wurtzite AlN, Ga-for-Al substitution paired with an Al vacancy (GaAl–VAl) | hybrid DFT (HSE06) (remark: Ga_Al–v_Al can rearrange into a lower defect) | transition level above valence band (+1/0): 1.02 eV | transition level below conduction band (+1/0): 4.58 eV | transition level above valence band (0/-1): 2.00 eV | transition level below conduction band (0/-1): 3.60 eV | transition level above valence band (-1/-2): 2.42 eV | transition level below conduction band (-1/-2): 3.18 eV
Ag2BeSnSe4 (I-4), Al on Sn's site | hybrid DFT (HSE06) | transition level above valence band (0/-1): 0.06 eV | transition level below conduction band (0/-1): 1.37 eV